- rock-salt magnesium monoxide, zinc in an interstitial position (Znᵢ): DD-RSH-CAM nearest-neighbor Zn-O distance (charge state +2) 1.87 Å, nearest-neighbor Zn-O distance (charge state +1) 1.91 Å, nearest-neighbor Zn-O distance (charge state 0) 1.97 Å
- α-tellurium(IV) oxide (P4₁2₁2), zinc in an interstitial position (Znᵢ): DD-RSH-CAM nearest-neighbor Zn-O distance (charge state +2) 1.95 Å, nearest-neighbor Zn-O distance (charge state 0) 1.92 Å
- lead zirconate titanate 50/50 (R3m), substitutional zinc on the titanium site (Zn_Ti): HSE06 (remark: this charge state isn't settled) nearest-neighbor Zn-O distance (charge state +2) 1.95 Å, Zn dopant offset from the lattice site at q = +2 0.17 Å, nearest-neighbor Zn-O distance (charge state -2) 2.03 Å, Zn dopant offset from the lattice site at q = -2 0.01 Å
- ferroelectric lithium metatantalate, substitutional zinc on the tantalum site (Zn_Ta): r2SCAN (remark: this charge state isn't settled) nearest-neighbor Zn-O distance (charge state +2) 1.84 Å, Zn dopant offset from the lattice site at q = +2 0.99 Å, nearest-neighbor Zn-O distance (charge state -2) 2.00 Å, Zn dopant offset from the lattice site at q = -2 0.05 Å, nearest-neighbor Zn-O distance (charge state -3) 2.01 Å, Zn dopant offset from the lattice site at q = -3 0.04 Å
- alpha-quartz silicon(IV) oxide, substitutional zinc on the silicon site (Zn_Si): DD-RSH-CAM (remark: this charge state isn't settled) nearest-neighbor Zn-O distance (charge state +3) 1.92 Å, Zn dopant offset from the lattice site at q = +3 2.22 Å, nearest-neighbor Zn-O distance (charge state +2) 1.82 Å, Zn dopant offset from the lattice site at q = +2 2.02 Å, nearest-neighbor Zn-O distance (charge state 0) 1.79 Å, Zn dopant offset from the lattice site at q = 0 0.46 Å
- trigonal yttrium oxide fluoride, substitutional zinc on the yttrium site (Zn_Y): HSE06 (remark: this charge state isn't settled) nearest-neighbor Zn-O distance (charge state +3) 1.93 Å, Zn dopant offset from the lattice site at q = +3 0.71 Å, nearest-neighbor Zn-O distance (charge state +2) 2.01 Å, Zn dopant offset from the lattice site at q = +2 0.65 Å, nearest-neighbor Zn-O distance (charge state +1) 2.00 Å, Zn dopant offset from the lattice site at q = +1 0.49 Å
- wurtzite BeO (P63mc), Zn on Be's site: DD-RSH-CAM nearest-neighbor Zn-O distance (charge state -2) 1.96 Å, Zn dopant offset from the lattice site at q = -2 0.14 Å
- cubic perovskite strontium titanium trioxide, substitutional zinc on the strontium site (Zn_Sr): HSE06 nearest-neighbor Zn-O distance (charge state +2) 1.98 Å, Zn dopant offset from the lattice site at q = +2 0.81 Å, nearest-neighbor Zn-O distance (charge state 0) 2.07 Å, Zn dopant offset from the lattice site at q = 0 0.91 Å